formula & symmetry & case & functional & remark & result \\
\hline
tetragonal Zr$_{2}$Ti$_{2}$BiSb & I4mm & - & DFT-PBEsol & - & K$_{0}$ 120 GPa \\
tetragonal TiNbMoAl & P4mm & - & SevenNet-0 (machine-learned potential) & - & K$_{0}$ 157 GPa \\
B19′ NiTi & - & under uniaxial strain of -2% in the [100] direction & DFT (LDA) & - & N(E) within ~0.2 eV of E$_{F}$ 0.777 states/eV per atom; average band velocity magnitude at E$_{F}$ 1.969 10⁵ m/s; strain energy per atom 1.761 meV atom⁻¹; stress along the uniaxial loading direction (positive for tension) -1.939 GPa \\
triclinic In$_{2}$P$_{2}$S$_{2}$TeSe$_{5}$ & P1 & - & SCAN+rVV10 & doubtful: it includes the strain energy of another functional's geometry & E$_{form}$ -0.3 eV atom⁻¹ \\
monoclinic Ag$_{3}$AlIn$_{2}$Te$_{6}$ & C2 & - & DFT (r2SCAN) & - & volume 33 Å³ per atom \\
rhombohedral LiScAlBiO$_{6}$ & R3 & +3% uniaxial deformation along [1-100], cell otherwise fixed & SOGGA & doubtful & average ε$_{∞}$ 5.274; long-wavelength refractive index n$_{∞}$ averaged over polarisation directions 2.297 \\
Ti2Os & P-3m1 & - & SevenNet-l3i5 (machine-learned potential) & - & K$_{0}$ 192 GPa \\
trigonal HfZr$_{2}$S$_{3}$Se$_{3}$ & P3m1 & - & GLLB-SC & - & CBM effective mass 0.66 mₑ \\